| Crystal | Functional | Site moments without 4f moments (Cr) [μB] |
|---|---|---|
| zircon-type DyCrO$_{4}$ | DFT (r2SCAN) | 0.77 |